Task: estimate the GFN1-xTB (tight binding) result for ZrNb2TaS8 [P-6m2, #187] (remark: doubtful: it relaxed to a cell whose proportions differ from the given one's by over 8%; without LO-TO splitting).
Answer: ω_max(Γ) 362 1/cm

Q: What does PET-OMat-S (machine-learned potential) give for Ru4Ni [Immm] (remark: without LO-TO splitting)?
A: The ω_max(Γ) is 245 1/cm.